Computed values

A Ga atom (bonded to 4 O; 3.94 Å from the defect) at interstitial H (charge -1; as H on metal; nearest metals Ga at 1.8 Å, In at 2.0 Å, Ga at 2.9 Å, In at 2.9 Å and In at 3.0 Å) in InGaZnO4 with an amorphous structure was studied in r2SCAN meta-GGA (remark: such values missed their lab check; a learned potential made the glass; usually not the lowest form at this charge), where its quadrupole interaction constant C_Q of the ⁷¹Ga nucleus equals -27.3 MHz and its electric-field-gradient (EFG) asymmetry η equals 0.58.

Within LAK on r2SCAN geometries, a Ga atom (bonded to 4 O; 3.53 Å from the defect) at an O vacancy holding one H (charge -1; as H on metal; the missing O was bonded to 1 In and 2 Ga; nearest metals Ga at 1.9 Å, Ga at 2.1 Å, In at 2.2 Å, In at 3.5 Å and Ga at 3.7 Å) in a-In-Ga-O (cation ratio In:Ga = 1:1) (remark: such values missed their lab check; a learned potential made the glass; metals trap two of the electrons, and in HSE06 such forms are almost never as stable as charge +1; the sign means little, as η is near 1) is found to have a quadrupole interaction constant C_Q of the ⁷¹Ga nucleus of 12.8 MHz.

A Ga atom (bonded to 5 O at 1.88 to 2.01 Å) (the 3rd highest in coupling of 3 such) in Ga2O3 with an amorphous structure (defect-free, quenched sample 3) was studied in LAK on r2SCAN geometries (remark: such values missed their lab check; a learned potential made the glass), where its quadrupole interaction constant C_Q of the ⁷¹Ga nucleus equals -12.7 MHz.

A Ga atom (bonded to 4 O; 3.19 Å from the defect) at interstitial H (charge -1; as H on metal; nearest metals Zn at 1.6 Å, Ga at 1.8 Å, In at 3.1 Å, Ga at 3.2 Å and Ga at 3.2 Å) in amorphous In-Ga-Zn oxide (In:Ga:Zn = 1:2:1) was studied in LAK on r2SCAN geometries (remark: such values missed their lab check; a learned potential made the glass; usually not the lowest form at this charge), where its quadrupole interaction constant C_Q of the ⁷¹Ga nucleus equals -9.5 MHz.

A Ga atom (bonded to 4 O; 3.54 Å from the defect) at interstitial H (charge +1; as a hydroxyl; nearest metals In at 2.4 Å, In at 2.5 Å, Ga at 2.6 Å, In at 2.8 Å and In at 3.0 Å) in non-crystalline In–Ga–Zn oxide with [In]:[Ga]:[Zn] = 2:1:1 was studied in LAK on r2SCAN geometries (remark: such values missed their lab check; a learned potential made the glass), where its quadrupole interaction constant C_Q of the ⁷¹Ga nucleus equals 16.5 MHz.

Within HSE06 on r2SCAN geometries, a Ga atom (bonded to 4 O at 1.83 to 1.92 Å) in non-crystalline In–Ga–Zn oxide with [In]:[Ga]:[Zn] = 2:2:1 (defect-free, quenched sample 8) (remark: such values missed their lab check; a learned potential made the glass) is found to have a quadrupole interaction constant C_Q of the ⁷¹Ga nucleus of -15.2 MHz.

A Ga atom (bonded to 5 O; 2.69 Å from the defect) at interstitial H (charge -1; as H on metal; nearest metals In at 1.9 Å, In at 1.9 Å, Ga at 2.7 Å, Ga at 2.8 Å and Ga at 3.3 Å) in a-In-Ga-O (cation ratio In:Ga = 1:2) was studied in LAK on r2SCAN geometries (remark: such values missed their lab check; a learned potential made the glass; usually not the lowest form at this charge; the sign means little, as η is near 1), where its quadrupole interaction constant C_Q of the ⁷¹Ga nucleus equals -16.5 MHz.

Within HSE06 on r2SCAN geometries, a Ga atom (bonded to 4 O; 3.99 Å from the defect) at interstitial H (charge -1; as H on metal; nearest metals Ga at 1.6 Å, In at 2.4 Å, Zn at 2.9 Å, Ga at 2.9 Å and Ga at 3.0 Å) in non-crystalline In–Ga–Zn oxide with [In]:[Ga]:[Zn] = 1:3:6 (remark: such values missed their lab check; a learned potential made the glass; usually not the lowest form at this charge) is found to have a quadrupole interaction constant C_Q of the ⁷¹Ga nucleus of 10.3 MHz.

Within LAK on r2SCAN geometries, a Ga atom (bonded to 5 O; 2.63 Å from the defect) at interstitial H (charge -1; as a hydroxyl; nearest metals Ga at 2.5 Å, Ga at 2.6 Å, Ga at 2.6 Å, In at 2.9 Å and In at 2.9 Å) in amorphous In-Ga-Zn oxide (In:Ga:Zn = 2:3:1) (remark: such values missed their lab check; a learned potential made the glass; it may ionize in a larger cell; metals trap two of the electrons, and in HSE06 such forms are almost never as stable as charge +1; the sign means little, as η is near 1) is found to have a quadrupole interaction constant C_Q of the ⁷¹Ga nucleus of 25.9 MHz.

Within r2SCAN with semicore states, a Ga atom (bonded to 4 O at 1.85 to 2.00 Å) in amorphous In-Ga-Zn oxide (In:Ga:Zn = 1:3:2) (defect-free, quenched sample 2) (remark: such values missed their lab check; a learned potential made the glass) is found to have a quadrupole interaction constant C_Q of the ⁷¹Ga nucleus of 25.3 MHz.

A Ga atom (bonded to 5 O; 2.70 Å from the defect) at interstitial H (charge +1; as a hydroxyl; nearest metals In at 2.7 Å, Ga at 2.7 Å, In at 2.7 Å, In at 2.8 Å and In at 2.9 Å) in non-crystalline In–Ga–Zn oxide with [In]:[Ga]:[Zn] = 4:1:1 was studied in HSE06 on r2SCAN geometries (remark: such values missed their lab check; a learned potential made the glass), where its quadrupole interaction constant C_Q of the ⁷¹Ga nucleus equals -16.1 MHz.

A Ga atom (bonded to 4 O; 3.58 Å from the defect) at an O vacancy holding one H (charge +1; as H on metal; the missing O was bonded to 3 In; nearest metals In at 1.8 Å, In at 2.2 Å, In at 2.3 Å, In at 3.2 Å and In at 3.6 Å) in non-crystalline In–Ga–Zn oxide with [In]:[Ga]:[Zn] = 10:1:1 was studied in LAK on r2SCAN geometries (remark: such values missed their lab check; a learned potential made the glass; the sign means little, as η is near 1), where its quadrupole interaction constant C_Q of the ⁷¹Ga nucleus equals 12.9 MHz.

Within r2SCAN meta-GGA, a Ga atom (bonded to 5 O at 1.84 to 2.10 Å) in amorphous In-Ga-Zn oxide (In:Ga:Zn = 4:2:3) (defect-free, quenched sample 2) (remark: such values missed their lab check; a learned potential made the glass) is found to have a quadrupole interaction constant C_Q of the ⁷¹Ga nucleus of 13.4 MHz and an electric-field-gradient (EFG) asymmetry η of 0.38.

A Ga atom (with a share of the trapped electrons; neighbours O at 1.88, 1.88 and 1.92 Å; nearest metal Ga at 2.48 Å; 4.72 Å from the defect) at an O vacancy holding one H (charge -1; as H on metal; the missing O was bonded to 2 Ga and 1 Zn; nearest metals Ga at 1.9 Å, Zn at 1.9 Å, Ga at 2.4 Å, Zn at 3.2 Å and Ga at 3.3 Å) in a-Ga-Zn-O (cation ratio Ga:Zn = 1:1) was studied in HSE06 on r2SCAN geometries (remark: such values missed their lab check; a learned potential made the glass; metals trap two of the electrons, and in HSE06 such forms are almost never as stable as charge +1), where its quadrupole interaction constant C_Q of the ⁷¹Ga nucleus equals -23.8 MHz and its electric-field-gradient (EFG) asymmetry η equals 0.47.

A Ga atom (bonded to 4 O; 3.19 Å from the defect) at an O vacancy holding one H (charge +1; as H on metal; the missing O was bonded to 2 Ga and 1 Zn; nearest metals Ga at 1.8 Å, Zn at 1.9 Å, Zn at 2.5 Å, Ga at 3.2 Å and Zn at 3.6 Å) in a-Ga-Zn-O (cation ratio Ga:Zn = 1:2) was studied in r2SCAN meta-GGA (remark: such values missed their lab check; a learned potential made the glass; includes a lasting rearrangement of the glass), where its quadrupole interaction constant C_Q of the ⁷¹Ga nucleus equals -25.3 MHz and its electric-field-gradient (EFG) asymmetry η equals 0.57.